gas-phase abstraction Co(Me-amd)2 + H → Co(CH3NC(CH3)NCH2)(Me-amd) + H2, Me-amd: N,N'-dimethylacetamidinate by ωB97M-V//ωB97X-D3(BJ) (remark: this method missed its lab check on transition metals' reaction enthalpies; spin-contaminated) → ΔrH(298 K) -77.9 kJ mol⁻¹, Gibbs free energy change for the reaction at 100 °C and 1 bar -83.8 kJ mol⁻¹, Gibbs free energy change for the reaction at 200 °C and 1 bar -85.5 kJ mol⁻¹, Gibbs free energy change for the reaction at 300 °C and 1 bar -87.1 kJ mol⁻¹, Gibbs free energy change for the reaction at 400 °C and 1 bar -88.8 kJ mol⁻¹
protonolysis channel of the gas-phase InF₃ + HN(CH₃)₂ reaction leading to In(N(CH₃)₂)F₂ + HF by PBE0-D3(BJ)//ωB97X-D3(BJ) → ΔrH(298 K) 25.1 kJ mol⁻¹
bimolecular gas-phase exchange TiH₂I₂ + BH₃ → TiH₃I + BH₂I by PBE0-D3(BJ)//ωB97X-D3(BJ) (remark: not checked against measurements) → ΔrH(298 K) 120.8 kJ mol⁻¹
gas-phase protolysis Ir(acac)(cod) + HN(CH3)2 → Ir(N(CH3)2)(cod) + Hacac, Hacac: acetylacetone (enol), acac: acetylacetonate, cod: 1,5-cyclooctadiene by PW6B95-D3(BJ)//ωB97X-D3(BJ) (remark: the same calculation in ωB97M-V missed its lab check on transition metals' reaction enthalpies) → ΔrH(298 K) 159.8 kJ mol⁻¹
gas-phase reaction GaFI₂ + HI → GaI₃ + HF by r²SCAN-D4//ωB97X-D3(BJ) → ΔrH(298 K) -36.1 kJ mol⁻¹
gas-phase reaction Al(OH)₂Cl + H₂O → Al(OH)₃ + HCl by PBE0-D3(BJ)//ωB97X-D3(BJ) → ΔrH(298 K) 25.1 kJ mol⁻¹
bimolecular gas-phase exchange GeH₃Cl + AlH₃ → GeH₄ + AlH₂Cl by CCSD(T)//ωB97X-D3(BJ) (remark: not checked against measurements) → ΔrH(298 K) -101.0 kJ mol⁻¹
the gas-phase protolysis ScH2Br + H2 → ScH3 + HBr by PW6B95-D3(BJ)//ωB97X-D3(BJ) (remark: the same calculation in ωB97M-V missed its lab check on transition metals' reaction enthalpies) → ΔrH(298 K) 223.9 kJ mol⁻¹
gas-phase reaction NiCl₂ + HBr → NiBrCl + HCl by CCSD(T)//ωB97X-D3(BJ) (remark: the same calculation in ωB97M-V missed its lab check on transition metals' reaction enthalpies) → ΔrH(298 K) -13.5 kJ mol⁻¹
the gas-phase abstraction Co(tmeda)Cl2 + NH2 → Co(CH3N(CH3)CH2CHN(CH3)CH3)Cl2 + NH3, tmeda: tetramethylethylenediamine by PW6B95-D3(BJ)//ωB97X-D3(BJ) (remark: the same calculation in ωB97M-V missed its lab check on transition metals' reaction enthalpies; spin-contaminated) → ΔrH(298 K) -71.6 kJ mol⁻¹
bimolecular gas-phase abstraction step OH + Nb(CH₃O)₅ → H₂O + Nb(CH₃O)₄(HCHO) by PW6B95-D3(BJ)//ωB97X-D3(BJ) (remark: the same calculation in ωB97M-V missed its lab check on transition metals' reaction enthalpies) → ΔrH(298 K) -108.0 kJ mol⁻¹
gas-phase abstraction SiH(N(CH3)2)3 + CH3 → Si(N(CH3)2)3 + CH4 by PW6B95-D3(BJ)//ωB97X-D3(BJ) → ΔrH(298 K) -52.4 kJ mol⁻¹